Simulation summary

Compound & Symmetry & Functional & Remark & Total magnetic moment per atom [Bohr magnetons per atom] \\
\hline
YFe$_{8}$Ga$_{4}$ & #139 & r2SCAN & - & 1.50 \\
AgAlSnTe4 & I-4 & r2SCAN & - & 0.00 \\
LiPrSb & #62 & r2SCAN & 4f moments left out & 0.00 \\
TaAg$_{2}$ & #191 & r2SCAN & - & 0.00 \\
MnTeO$_{3}$ & #62 & HSE06 & - & 0.00 \\
rocksalt BaS & #225 & r2SCAN+rVV10 & - & 0.00 \\
SrV$_{2}$O$_{5}$ & #59 & r2SCAN+U & - & 0.00 \\
Na$_{3}$Ca$_{3}$AlAs$_{4}$ & #186 & r2SCAN & - & 0.00 \\
Ge$_{3}$Se$_{4}$ & #121 & r2SCAN+rVV10 & - & 0.00 \\
Li$_{5}$Cu$_{6}$(P$_{2}$O$_{7}$)$_{4}$ & #2 & r2SCAN+U & the magnetic order is undecided & 0.11 \\
Mg$_{2}$Al$_{2}$SiO$_{5}$(OH)$_{4}$ & #4 & r2SCAN+rVV10 & - & 0.00 \\
BaPd$_{2}$Sn & #59 & r2SCAN & - & 0.00 \\
ScPdBi & P63/mmc & r2SCAN & the magnetic order is undecided & 0.19 \\
SrTi(BO$_{3}$)$_{2}$ & #148 & r2SCAN & - & 0.00 \\
Ag2HgSnSe2S2 & Pc & r2SCAN+rVV10 & - & 0.00 \\
fluorite-type ScH2 & Fm-3m & r2SCAN & - & 0.00 \\
CaNi$_{4}$In$_{6}$ & #121 & r2SCAN & - & 0.00 \\
Fe$_{4}$Pt & #87 & r2SCAN & - & 2.38 \\
CaMoO$_{3}$ & #62 & r2SCANh & - & 0.00 \\
CuNbF6 & R-3 & r2SCAN+rVV10 & - & 0.00 \\
Y$_{2}$NICl$_{2}$ & #12 & r2SCAN+rVV10 & - & 0.00 \\
LiSrGe$_{2}$ & #62 & r2SCAN & - & 0.00 \\
SiAs$_{4}$Te$_{7}$ & #164 & r2SCAN & - & 0.00 \\
ZnAl$_{2}$Se$_{2}$S$_{2}$ & #74 & r2SCAN & - & 0.00 \\